Calculated properties

## InGaZnO<sub>4</sub> (amorphous, low density, 5.53 g/cm³), In atom (with a share of the trapped electrons; neighbours O at 2.22, 2.28, 2.34, 2.40 and 2.43 Å; nearest metal In at 3.03 Å; 2.95 Å from the defect) at interstitial H (charge -1; as a hydroxyl; nearest metals In at 2.6 Å, In at 2.7 Å, In at 2.9 Å, Ga at 3.1 Å and In at 3.3 Å)
HSE06 ΔSCF on r²SCAN geometries results
remark: not checked against measurements; a learned potential made the glass; metals trap two of the electrons, and in HSE06 such forms are almost never as stable as charge +1; without the cell's charged background, about 0.2 eV higher per unit of positive charge
XPS chemical shift ΔE<sub>b</sub> of the In 3d level relative to its mean in the defect-free film: -0.48 eV